First-principles data

At the HSE06-D3(BJ)//r²SCAN+rVV10 level, the reaction Ga* + 3 F* + 2 C2H6(g) → Ga vacancy + GaF(C2H5)2(g) + 2 HF(g) at a top Ga atom (originally bonded to 5 F) on GaF$_3$(01-12) surface at its five-coordinated site (2.01 nm² surface cell) (remark: r2SCAN+rVV10 missed its lab check on which materials etch) shows an overall reaction energy per removed atom of 5.78 eV.